Calculated properties

formula, system, theory, remark, result
gaseous IrCl3Br, name: bromotrichloroiridium, G0W0@ωB97X-D3(BJ)//ωB97X-D3(BJ), not checked against measurements; a ground state's spin is unsure, "ionization energy of occupied level 13, counted from the highest, degenerate levels grouped 12.6 eV; ionization energy of occupied level 14, counted from the highest, degenerate levels grouped 12.9 eV; ionization energy of occupied level 15, counted from the highest, degenerate levels grouped 12.9 eV; ionization energy of occupied level 16, counted from the highest, degenerate levels grouped 13.3 eV; ionization energy of occupied level 17, counted from the highest, degenerate levels grouped 13.3 eV; ionization energy of occupied level 18, counted from the highest, degenerate levels grouped 14.2 eV"
gaseous MoCp(NH2)2, name: diamido(cyclopentadienyl)molybdenum, G0W0@ωB97X-D3(BJ)//ωB97X-D3(BJ), not checked against measurements; a ground state's spin is unsure, "ionization energy of occupied level 13, counted from the highest, degenerate levels grouped 12.2 eV; ionization energy of occupied level 14, counted from the highest, degenerate levels grouped 12.6 eV; ionization energy of occupied level 15, counted from the highest, degenerate levels grouped 13.4 eV; ionization energy of occupied level 16, counted from the highest, degenerate levels grouped 13.8 eV; ionization energy of occupied level 17, counted from the highest, degenerate levels grouped 14.1 eV; ionization energy of occupied level 18, counted from the highest, degenerate levels grouped 14.8 eV"
gaseous ZrCl3(NEtMe), name: trichloro(ethylmethylamido)zirconium, G0W0@ωB97X-D3(BJ)//ωB97X-D3(BJ), not checked against measurements, "ionization energy of occupied level 13, counted from the highest, degenerate levels grouped 15.6 eV; ionization energy of occupied level 14, counted from the highest, degenerate levels grouped 16.5 eV; ionization energy of occupied level 15, counted from the highest, degenerate levels grouped 16.9 eV; ionization energy of occupied level 16, counted from the highest, degenerate levels grouped 20.0 eV; ionization energy of occupied level 17, counted from the highest, degenerate levels grouped 22.4 eV; ionization energy of occupied level 18, counted from the highest, degenerate levels grouped 24.2 eV"
gaseous SnH2Et, name: ethyldihydridotin, G0W0@ωB97X-D3(BJ)//ωB97X-D3(BJ), not checked against measurements, "ionization energy of occupied level 13, counted from the highest, degenerate levels grouped 24.2 eV"